First-principles data

| compound | space group | case | method | remark | result |
|---|---|---|---|---|---|
| β-Si3N4(0001) with 6.0 NH2 and 6.0 NH per nm² | - | etch step (*N)2(*NH)SiBr + HF(g) + H2O(g) → (*N)2SiBrF···*NH2 + H2O(g) (HF adding across the Si-N back bond (to *NH), with H2O as the proton's relay), 1.50 nm² cell | HSE06-D3(BJ)//r²SCAN+rVV10 with a CCSD(T) cluster correction | not checked against measurements; other bonds change too; the product isn't quite the equation's | energy of the separated products relative to the separated reactants -1.09 eV; energy of reaction from infinitely separated reactants to surface-bound products prior to desorption -1.64 eV; desorption energy of the gas-phase product 0.55 eV |
| Ge5Ti6 | Ibam | r2SCAN-relaxed structure, c < a < b | DFT-PBEsol | - | mean Fermi velocity v_F 1.76 ×10⁵ m/s |
| w-Al0.67Sc0.33N(0001) capacitor (W(110) electrodes, shorted, V = 0) | - | 8 cation planes thick, ordered alloy with zigzag chains of the rarer cation, bcc W strained to fit the film, abrupt single-domain model, planes counted from the interface that the polarization points away from | r²SCAN+rVV10 | not checked against measurements | layer-resolved density of states at E_F for cation layer 7 0.0091 per eV per cation; layer-resolved density of states at E_F for cation layer 8 0.041 per eV per cation |
| bare Cu2O(111) | - | ordered monolayer of the carboxylic acid C12H24O3 (R-COOH → RCOO* + H*, R = 11-hydroxyundecyl, H* on a surface anion), 3.23 molecules per nm², 1 per cell | BEEF-vdW on rev-vdW-DF2 geometries | not checked against measurements; a non-stoichiometric surface may be more stable; protons moved, so the layer isn't quite the equation's product; includes a rearrangement of the surface | ΔE_rxn per molecule (vs uncoated surface + gas, negative if favourable) -2.07 eV |
| low-density amorphous structure of InGaZnO4 at 4.75 grams per cubic centimetre | - | O atom (bonded to 1 In, 1 Ga and 1 Zn; 3.21 Å from the defect) at an O vacancy (charge +2; the missing O was bonded to 3 In and 1 Ga; nearest metals In at 2.4 Å, In at 2.6 Å, Ga at 2.7 Å, In at 3.0 Å and Zn at 3.6 Å) | LAK on r²SCAN geometries | such values missed their lab check; a learned potential made the glass; the structure isn't a minimum in HSE06; includes a lasting rearrangement of the glass | ¹⁷O C_Q 4.94 MHz |
| beta-Ga2O3 | C2/m | C on O's site next to interstitial H, charge +1, at a 3-fold site of O, C1 symmetry, local vibrational mode: the 2nd highest of 4, a bend or wag of H across its bond to O | DFT-r2SCAN | - | kinetic energy distribution (KED) fraction for the H atom in the defect 0.96; modal KE fraction (O neighbour, 1.04 Å from defect H) 0.03 |
| NiAl (nickel monoaluminide) | Pm-3m | C-C pair (C off-centre on a vacant Ni site), structure type: CsCl, supercell size: 108 sites | PBEsol on rescaled r²SCAN geometries | not checked against measurements; the lone C has another site of nearly the same energy; may include binding to the vacancy beside C; the two sharing one site, which wasn't tried, may be lower; only an order of magnitude, with no vibrational entropy | equilibrium log₁₀[c_pair/(c_1 c_2)] in dilute solution at 100 °C (c_1 and c_2 for unpaired atoms, all concentrations per host atom) 20.4; equilibrium log₁₀[c_pair/(c_1 c_2)] in dilute solution at 400 °C (c_1 and c_2 for unpaired atoms, all concentrations per host atom) 11.4 |
| Ta2N | P-31m | interstitial Au | optB86b-vdW on r²SCAN geometries | not checked against measurements | heat of solution of Au from bulk gold 7.08 eV |
| vapor-phase ligand metathesis of VOCl3 with Zn(C2H5)2 giving VO(C2H5)Cl2 and Zn(C2H5)Cl | - | - | transition-state theory with Eckart tunneling on r²SCAN-D4//ωB97X-D3(BJ) | not checked against measurements | log10 k_HPL at 100 °C (k in cm³/molecule/s) -16.4; log10 k_HPL at 200 °C (k in cm³/molecule/s) -16.3; log10 k_HPL at 300 °C (k in cm³/molecule/s) -16.1; log10 k_HPL at 400 °C (k in cm³/molecule/s) -16.0 |
| VSi2 (vanadium disilicide) | P6222 | antisite disorder, degree of long-range order η = 0.50, 1 for perfect order, 0 for a random alloy | DFT-PBEsol | the lattice partly rebuilt itself on relaxing; a cell changed shape, which a film might not allow | minimum interatomic distance r_min for V-V pairs 2.39 Å; closest V···Si contact 2.30 Å; minimum interatomic distance r_min for Si-Si pairs 2.31 Å |
| reaction Mo(N(CH3)2)(NH)* + H* → Mo(NH)* + HN(CH3)2* on Mo/N-terminated β-Mo2N(001) | - | - | harmonic transition-state theory on rev-vdW-DF2 | this method missed its lab check on barriers; the program warned about an electronic state; the saddle is only one stage's, and another may be higher; a much lower path may exist; DFT didn't follow the whole path | log10(k_rev/s⁻¹) at 300 °C, per site at unit coverages 6.4 |
| scandium-doped ZrO2 in the polar Pca2_1 phase, Sc on 6.25% of cation sites with compensating V_O on 1.56% of O sites | - | coherent with the (111) plane of the polar phase at -2% biaxial strain, in its own most stable orientation, one SQS supercell (Zr30Sc2O63) | r²SCAN+rVV10 | not checked against measurements | film energy relative to the polar orthorhombic phase (Pca2_1) film -1.1 meV per formula unit |